HSE06 run on α-Al2O3 (space group R-3c), interstitial Cu (Cu_i), charge +3, spin 1, about S6 symmetry, nucleus: Cu with 6 O at 1.92 Å, part of the defect and with the most spin (remark: transition-metal guests' couplings missed their lab check; much of the isotropic part may be the PAW potential's error; the orbital term is left out, and may be large) finished: smallest-magnitude principal value of the ⁶³Cu hyperfine tensor = -287 MHz, principal copper-63 hyperfine component of intermediate magnitude = -287 MHz, largest-magnitude principal value of the ⁶³Cu hyperfine tensor = -312 MHz, ⁶³Cu Fermi contact term due to core polarisation = -146 MHz